First-principles data

Formula & Case & Method & Remark & O 1s XPS binding energy shift (initial-state approximation) referenced to the mean of all O sites in the defect-free film [eV] & Initial-state ΔBE(O 1s) vs. the same atom without the defect [eV] \\
\hline
amorphous InGaZnO$_4$ generated with a cooling rate of 3 K/ps & O atom (bonded to 2 Ga and 1 Zn; to 1 In, 2 Ga and 1 Zn without the defect; 2.52 Å from the defect) at an O vacancy (charge 0; the missing O was bonded to 3 Ga; nearest metals Ga at 1.7 Å, Ga at 1.9 Å, Ga at 2.4 Å, Ga at 2.8 Å and Zn at 3.3 Å) & r2SCAN meta-GGA & not checked against measurements; a learned potential made the glass; with the core hole its sign may differ & 0.32 & 0.40 \\